DFT results

cubic Ca3CS (Pm-3m) / DFT-LDA / frequency of the lowest Γ-point optical mode (negative values denote imaginary frequencies): -107.0 cm⁻¹
trigonal Zn2MgO3 (P-3m1) / PBE+D4 / frequency of the lowest Γ-point optical mode (negative values denote imaginary frequencies): 114.0 cm⁻¹ / mean high-frequency relative permittivity: 4.508
GaAlP2 (P3m1) / PET-MAD-S 1.6 (machine-learned potential) / frequency of the lowest Γ-point optical mode (negative values denote imaginary frequencies): 72.20 cm⁻¹
ZrNCl, sheet, +1.5% uniaxial strain in its plane, at right angles to a shortest lattice vector / DFT (PBEsol) / frequency of the lowest Γ-point optical mode (negative values denote imaginary frequencies): 121.2 cm⁻¹